First-principles data

| crystal | theory | disordering temperature by a learned potential's cluster expansion, scaled to DFT [K] | temperature of full disorder by a learned potential's cluster expansion, scaled to DFT [K] | share of antisites at 1000 K by a learned potential's cluster expansion, scaled to DFT [%] | ordering energy by a learned potential's cluster expansion, scaled to DFT [meV per atom] |
|---|---|---|---|---|---|
| tetrataenite (FeNi) | PET-OMATPES scaled to r²SCAN, in a cluster expansion on structures that the potential relaxed and DFT didn't | 1060 | 1080 | 13.4 | 64 |